Relaxed structures from a DFT study of RuCpEt(CO)2 adsorbed on bare β-Mo2N(001)

They can include metastable forms and reference structures, such as a clean host or a free molecule. Learned potentials proposed many of the starting structures, and made any amorphous part.

A slab (C9H10Mo64N32O2Ru), relaxed in r2SCAN+rVV10 with the first 48 atoms held:
118
Lattice="12.0144 0 0 0 12.0144 0 0 0 27" pbc="T T F"
Mo 3.004 0 5
Mo 9.011 0 5
Mo 0 3.004 5
Mo 6.007 3.004 5
Mo 3.004 6.007 5
Mo 9.011 6.007 5
Mo 0 9.011 5
Mo 6.007 9.011 5
N 4.505 1.502 5.111
N 10.513 1.502 5.111
N 1.502 4.505 5.111
N 7.509 4.505 5.111
N 4.505 7.509 5.111
N 10.513 7.509 5.111
N 1.502 10.513 5.111
N 7.509 10.513 5.111
Mo 0 0 5.221
Mo 6.007 0 5.221
Mo 3.004 3.004 5.221
Mo 9.011 3.004 5.221
Mo 0 6.007 5.221
Mo 6.007 6.007 5.221
Mo 3.004 9.011 5.221
Mo 9.011 9.011 5.221
Mo 1.502 1.502 6.975
Mo 7.509 1.502 6.975
Mo 4.505 4.505 6.975
Mo 10.513 4.505 6.975
Mo 1.502 7.509 6.975
Mo 7.509 7.509 6.975
Mo 4.505 10.513 6.975
Mo 10.513 10.513 6.975
N 3.004 0 7.085
N 9.011 0 7.085
N 0 3.004 7.085
N 6.007 3.004 7.085
N 3.004 6.007 7.085
N 9.011 6.007 7.085
N 0 9.011 7.085
N 6.007 9.011 7.085
Mo 4.505 1.502 7.196
Mo 10.513 1.502 7.196
Mo 1.502 4.505 7.196
Mo 7.509 4.505 7.196
Mo 4.505 7.509 7.196
Mo 10.513 7.509 7.196
Mo 1.502 10.513 7.196
Mo 7.509 10.513 7.196
N 4.512 4.5 9.032
Mo 11.98 0.064 9.146
N 1.509 1.528 9.061
N 7.505 1.493 9.086
Mo 3.024 3.016 9.12
N 10.522 4.513 9.08
N 1.494 7.529 9.08
N 7.507 7.484 9.071
Mo 3.048 8.97 9.107
N 4.524 10.493 9.059
N 10.495 10.531 9.067
Mo 3.079 0.075 9.231
Mo 9.009 2.997 9.175
Mo 0.014 6.038 9.209
Mo 6.008 5.959 9.175
Mo 9.011 9.02 9.188
Mo 5.998 11.977 9.218
Mo 6.039 3.022 9.295
Mo 11.996 2.989 9.285
Mo 2.994 6.012 9.27
Mo 9.009 5.992 9.302
Mo 11.938 8.942 9.271
Mo 6.064 9.032 9.292
Mo 8.997 11.99 9.329
Mo 1.533 10.558 10.81
Mo 4.41 1.466 11.028
Mo 10.51 1.51 10.958
Mo 7.538 4.466 10.971
Mo 1.55 4.558 10.991
Mo 10.488 7.495 10.967
Mo 7.482 10.498 10.995
Mo 1.498 1.353 11.073
Mo 7.466 1.517 11.067
Mo 10.467 4.427 11.064
Mo 4.498 4.63 11.073
Mo 4.464 7.436 11.087
Mo 7.535 7.544 11.05
Mo 10.547 10.419 11.098
Mo 4.425 10.658 11.108
N 2.986 3.033 11.195
Mo 1.497 7.305 11.179
N 3.006 8.927 11.209
N 6.161 5.987 11.314
N 11.925 12.004 11.286
N 6.038 0.009 11.404
N 8.987 2.945 11.4
N 11.853 5.957 11.356
N 8.998 9.017 11.375
C 2.914 11.435 12.376
O 2.831 0.717 12.657
C 3.759 5.945 12.776
C 2.285 5.936 12.859
H 1.738 4.974 13.068
H 4.339 4.995 13.064
Ru 2.218 9.685 13.145
C 0.443 9.883 13.312
O 11.27 10.028 13.313
C 4.219 7.172 13.4
C 1.891 7.072 13.673
H 5.219 7.275 13.805
C 3.07 7.808 14.061
H 0.947 7.128 14.195
H 4.424 11.603 14.609
C 2.534 10.621 15.042
H 3.179 8.178 15.074
H 1.987 11.564 15.068
H 4.613 9.954 15.194
C 4.014 10.864 15.299
H 2.107 9.968 15.808
H 4.175 11.238 16.319

A slab (C9H10Mo64N32O2Ru), relaxed in r2SCAN+rVV10 with the first 48 atoms held:
118
Lattice="12.0144 0 0 0 12.0144 0 0 0 27" pbc="T T F"
Mo 3.004 0 5
Mo 9.011 0 5
Mo 0 3.004 5
Mo 6.007 3.004 5
Mo 3.004 6.007 5
Mo 9.011 6.007 5
Mo 0 9.011 5
Mo 6.007 9.011 5
N 4.505 1.502 5.111
N 10.513 1.502 5.111
N 1.502 4.505 5.111
N 7.509 4.505 5.111
N 4.505 7.509 5.111
N 10.513 7.509 5.111
N 1.502 10.513 5.111
N 7.509 10.513 5.111
Mo 0 0 5.221
Mo 6.007 0 5.221
Mo 3.004 3.004 5.221
Mo 9.011 3.004 5.221
Mo 0 6.007 5.221
Mo 6.007 6.007 5.221
Mo 3.004 9.011 5.221
Mo 9.011 9.011 5.221
Mo 1.502 1.502 6.975
Mo 7.509 1.502 6.975
Mo 4.505 4.505 6.975
Mo 10.513 4.505 6.975
Mo 1.502 7.509 6.975
Mo 7.509 7.509 6.975
Mo 4.505 10.513 6.975
Mo 10.513 10.513 6.975
N 3.004 0 7.085
N 9.011 0 7.085
N 0 3.004 7.085
N 6.007 3.004 7.085
N 3.004 6.007 7.085
N 9.011 6.007 7.085
N 0 9.011 7.085
N 6.007 9.011 7.085
Mo 4.505 1.502 7.196
Mo 10.513 1.502 7.196
Mo 1.502 4.505 7.196
Mo 7.509 4.505 7.196
Mo 4.505 7.509 7.196
Mo 10.513 7.509 7.196
Mo 1.502 10.513 7.196
Mo 7.509 10.513 7.196
N 4.497 4.494 9.049
N 7.514 7.497 9.034
N 10.495 10.513 9.041
Mo 11.987 0.016 9.143
N 1.501 1.493 9.075
N 7.488 1.499 9.084
N 10.521 4.52 9.086
Mo 6.051 5.97 9.05
N 1.507 7.511 9.073
Mo 2.985 9.007 9.148
N 4.491 10.493 9.07
Mo 3.004 2.992 9.187
Mo 9.017 3.014 9.178
Mo 0.035 6.038 9.213
Mo 9.004 8.987 9.208
Mo 5.975 11.99 9.199
Mo 3.03 0.021 9.304
Mo 9.004 0.025 9.291
Mo 6.011 3.008 9.296
Mo 12.006 3.005 9.306
Mo 2.931 5.924 9.256
Mo 8.99 6.008 9.308
Mo 11.981 8.981 9.266
Mo 6.051 9.057 9.288
Mo 7.508 4.495 10.941
Mo 4.544 7.457 10.936
Mo 4.511 1.498 10.965
Mo 10.499 1.53 10.962
Mo 1.505 4.487 10.978
Mo 4.438 4.507 11.031
Mo 10.585 7.555 11.01
Mo 7.544 10.561 10.963
Mo 1.548 1.546 11.058
Mo 7.549 1.552 11.063
Mo 10.463 4.474 11.067
Mo 7.426 7.63 11.098
Mo 1.403 10.495 11.076
Mo 10.573 10.482 11.07
Mo 4.568 10.637 11.114
N 6.046 5.916 11.155
Mo 1.381 7.551 11.193
N 2.977 9.085 11.237
N 11.981 0.14 11.265
N 9.008 9.03 11.33
N 6.085 0.079 11.372
N 3.032 2.998 11.392
N 9.002 3.017 11.405
N 12.006 5.872 11.351
C 5.527 7.974 12.724
C 11.93 9.792 12.745
C 11.994 8.315 12.806
H 3.926 11.064 13.038
H 11.064 7.739 13.078
H 10.973 10.323 13.078
O 6.678 7.91 13.164
Ru 3.666 8.407 13.242
C 1.145 10.319 13.326
H 5.537 10.361 13.536
C 1.171 7.952 13.581
C 4.458 10.335 13.728
H 1.145 11.304 13.78
C 1.823 9.189 14.027
H 1.192 7.052 14.18
C 4.066 7.658 14.866
H 1.968 9.317 15.097
C 4.234 10.929 15.111
H 4.72 11.908 15.195
H 3.178 11.065 15.341
O 4.339 7.171 15.878
H 4.667 10.282 15.876

A slab (C9H10Mo64N32O2Ru), relaxed in rev-vdW-DF2 with the first 48 atoms held:
118
Lattice="12.0456 0 0 0 12.0456 0 0 0 27.0702" pbc="T T F"
Mo 3.012 0 5.013
Mo 9.034 0 5.013
Mo 0 3.012 5.013
Mo 6.023 3.012 5.013
Mo 3.012 6.023 5.013
Mo 9.034 6.023 5.013
Mo 0 9.034 5.013
Mo 6.023 9.034 5.013
N 4.517 1.506 5.124
N 10.54 1.506 5.124
N 1.506 4.517 5.124
N 7.529 4.517 5.124
N 4.517 7.529 5.124
N 10.54 7.529 5.124
N 1.506 10.54 5.124
N 7.529 10.54 5.124
Mo 0 0 5.235
Mo 6.023 0 5.235
Mo 3.012 3.012 5.235
Mo 9.034 3.012 5.235
Mo 0 6.023 5.235
Mo 6.023 6.023 5.235
Mo 3.012 9.034 5.235
Mo 9.034 9.034 5.235
Mo 1.506 1.506 6.993
Mo 7.529 1.506 6.993
Mo 4.517 4.517 6.993
Mo 10.54 4.517 6.993
Mo 1.506 7.529 6.993
Mo 7.529 7.529 6.993
Mo 4.517 10.54 6.993
Mo 10.54 10.54 6.993
N 3.012 0 7.103
N 9.034 0 7.103
N 0 3.012 7.103
N 6.023 3.012 7.103
N 3.012 6.023 7.103
N 9.034 6.023 7.103
N 0 9.034 7.103
N 6.023 9.034 7.103
Mo 4.517 1.506 7.215
Mo 10.54 1.506 7.215
Mo 1.506 4.517 7.215
Mo 7.529 4.517 7.215
Mo 4.517 7.529 7.215
Mo 10.54 7.529 7.215
Mo 1.506 10.54 7.215
Mo 7.529 10.54 7.215
N 1.509 1.525 9.081
N 7.524 1.496 9.112
N 4.524 4.512 9.06
N 10.546 4.521 9.102
N 1.497 7.542 9.098
N 7.531 7.507 9.095
N 4.532 10.52 9.084
N 10.523 10.554 9.09
Mo 12.009 0.057 9.161
Mo 3.027 3.021 9.171
Mo 9.032 3.004 9.199
Mo 0.01 6.048 9.22
Mo 6.028 5.985 9.196
Mo 3.052 8.988 9.158
Mo 9.036 9.043 9.211
Mo 6.014 12.013 9.239
Mo 3.082 0.066 9.251
Mo 6.051 3.029 9.313
Mo 12.028 2.996 9.303
Mo 3.001 6.025 9.289
Mo 9.034 6.01 9.322
Mo 11.98 8.973 9.288
Mo 6.074 9.052 9.304
Mo 9.026 12.028 9.347
Mo 1.537 10.591 10.854
Mo 10.54 1.514 11.001
Mo 7.553 4.48 11.011
Mo 1.544 4.575 11.033
Mo 10.511 7.516 11.004
Mo 7.502 10.526 11.033
Mo 1.532 1.389 11.105
Mo 4.43 1.461 11.073
Mo 7.5 1.521 11.101
Mo 10.499 4.449 11.094
Mo 4.499 4.622 11.105
Mo 4.485 7.444 11.129
Mo 7.556 7.564 11.083
Mo 10.579 10.461 11.128
Mo 4.44 10.663 11.138
Mo 1.522 7.355 11.207
N 11.977 0.007 11.299
N 2.997 3.046 11.256
N 6.165 5.998 11.332
N 3.025 8.955 11.265
N 6.055 0.008 11.419
N 9.019 2.963 11.419
N 11.902 5.993 11.36
N 9.025 9.047 11.391
C 2.928 11.468 12.404
O 2.868 0.726 12.693
C 3.767 5.957 12.81
C 2.287 5.951 12.873
H 1.732 4.982 13.096
H 4.346 5.003 13.109
Ru 2.239 9.714 13.189
C 4.223 7.186 13.445
C 0.451 9.922 13.367
O 11.303 10.079 13.356
C 1.881 7.089 13.687
H 5.224 7.288 13.867
C 3.062 7.824 14.099
H 0.927 7.138 14.208
H 4.506 11.592 14.641
H 3.163 8.171 15.13
C 2.584 10.655 15.091
H 2.048 11.614 15.112
H 4.656 9.938 15.265
C 4.072 10.869 15.347
H 2.139 10.005 15.862
H 4.237 11.264 16.367

A slab (C9H10Mo64N32O2Ru), relaxed in vdW-DF2 with the first 48 atoms held:
118
Lattice="12.3616 0 0 0 12.3616 0 0 0 27.7803" pbc="T T F"
Mo 3.091 0 5.144
Mo 9.271 0 5.144
Mo 0 3.091 5.144
Mo 6.181 3.091 5.144
Mo 3.091 6.181 5.144
Mo 9.271 6.181 5.144
Mo 0 9.271 5.144
Mo 6.181 9.271 5.144
N 4.635 1.545 5.259
N 10.817 1.545 5.259
N 1.545 4.635 5.259
N 7.726 4.635 5.259
N 4.635 7.726 5.259
N 10.817 7.726 5.259
N 1.545 10.817 5.259
N 7.726 10.817 5.259
Mo 0 0 5.372
Mo 6.181 0 5.372
Mo 3.091 3.091 5.372
Mo 9.271 3.091 5.372
Mo 0 6.181 5.372
Mo 6.181 6.181 5.372
Mo 3.091 9.271 5.372
Mo 9.271 9.271 5.372
Mo 1.545 1.545 7.177
Mo 7.726 1.545 7.177
Mo 4.635 4.635 7.177
Mo 10.817 4.635 7.177
Mo 1.545 7.726 7.177
Mo 7.726 7.726 7.177
Mo 4.635 10.817 7.177
Mo 10.817 10.817 7.177
N 3.091 0 7.29
N 9.271 0 7.29
N 0 3.091 7.29
N 6.181 3.091 7.29
N 3.091 6.181 7.29
N 9.271 6.181 7.29
N 0 9.271 7.29
N 6.181 9.271 7.29
Mo 4.635 1.545 7.404
Mo 10.817 1.545 7.404
Mo 1.545 4.635 7.404
Mo 7.726 4.635 7.404
Mo 4.635 7.726 7.404
Mo 10.817 7.726 7.404
Mo 1.545 10.817 7.404
Mo 7.726 10.817 7.404
N 1.55 1.578 9.343
Mo 3.112 3.102 9.331
N 4.643 4.627 9.31
N 4.655 10.798 9.327
Mo 12.335 0.06 9.433
N 7.72 1.532 9.367
Mo 9.266 3.075 9.444
N 10.827 4.648 9.362
N 7.721 7.707 9.356
N 1.55 7.756 9.385
Mo 3.147 9.257 9.422
N 10.808 10.834 9.358
Mo 3.159 0.077 9.524
Mo 6.173 6.145 9.461
Mo 0.012 6.207 9.493
Mo 9.274 9.277 9.459
Mo 6.166 12.317 9.49
Mo 6.218 3.124 9.595
Mo 12.338 3.071 9.589
Mo 3.1 6.211 9.574
Mo 9.275 6.173 9.605
Mo 12.302 9.196 9.592
Mo 6.233 9.293 9.615
Mo 9.251 12.333 9.634
Mo 1.589 10.851 11.174
Mo 4.54 1.544 11.336
Mo 10.809 1.554 11.303
Mo 7.753 4.593 11.309
Mo 1.596 4.651 11.294
Mo 10.796 7.714 11.308
Mo 7.702 10.803 11.343
Mo 1.493 1.364 11.406
Mo 7.682 1.572 11.407
N 3.088 3.14 11.446
Mo 10.768 4.551 11.404
Mo 4.684 4.811 11.403
Mo 4.585 7.669 11.393
Mo 7.754 7.768 11.396
Mo 10.822 10.73 11.431
Mo 1.482 7.461 11.511
Mo 4.55 11.001 11.461
N 3.085 9.167 11.579
N 12.249 12.33 11.636
N 6.226 0.021 11.725
N 9.242 3.033 11.725
N 12.179 6.092 11.709
N 6.348 6.195 11.664
N 9.262 9.272 11.712
C 3.076 11.822 12.813
O 2.929 0.757 13.033
C 3.854 6.061 13.335
C 2.38 6.019 13.416
H 1.838 5.059 13.509
H 4.452 5.121 13.488
Ru 2.343 10.107 13.633
C 0.511 10.202 13.871
O 11.687 10.341 13.879
C 4.282 7.237 14.05
C 1.969 7.128 14.236
H 5.302 7.456 14.329
H 0.978 7.267 14.64
C 3.129 7.862 14.624
H 4.577 12.034 15.184
H 3.166 8.557 15.451
C 2.608 11.147 15.546
H 2.094 12.107 15.505
H 4.66 10.398 15.839
C 4.097 11.337 15.874
H 2.114 10.529 16.302
H 4.213 11.74 16.89
